HSE06 on r2SCAN+rVV10 geometries predicts that BaTiO<sub>3</sub> in the perovskite structure with 1 La and 1 Sc substituting for Ba and Ti, respectively, per 8 f.u. (one quasi-random cell, stress-free) (remark: not checked against measurements) has a total energy minus the combined energy of 0.875 BaTiO<sub>3</sub> and 0.125 LaScO<sub>3</sub>, each in the perovskite structure of -12.9 meV per formula unit.